Computed values

Compound, System, Functional, Remark, Result
elementary step HCHO(ad) → CH2(ad) + O(ad) on acac-modified Rh(111) (ligand density 1.9 nm⁻²), "1.57 nm² cell, acac: acetylacetonate", optB88-vdW//rev-vdW-DF2, the same calculation in rev-vdW-DF2 missed its lab check on clean surfaces' barriers; any barrier to entering the layer is left out, transition-state energy referenced to the vapour-phase reactant -0.07 eV
the reaction Ir(CH2CHCH2)(CO)3* → Ir(CH2CHCH)(CO)3* + H* on Ir(111) precovered with 5.6 CO per nm², 1.61 nm² cell, rev-vdW-DF2, "this method missed its lab check on clean surfaces' barriers; the barrier may be far too high, as the path may not begin at the reactant's lowest pose", "transition-state energy referenced to the vapour-phase reactant -2.38 eV; TS energy shift, covered minus clean surface, gas-referenced 0.87 eV"
reaction MoH2(EtCp)2* → MoH2(cyclo[C(CHCH3)CHCHCHCH])(EtCp)* + H* on Mo(110) precovered with 1.7 (EtCp) per nm², 1.75 nm² cell, rev-vdW-DF2, this method missed its lab check on clean surfaces' barriers, "transition-state energy referenced to the vapour-phase reactant -3.15 eV; TS energy shift, covered minus clean surface, gas-referenced 1.31 eV"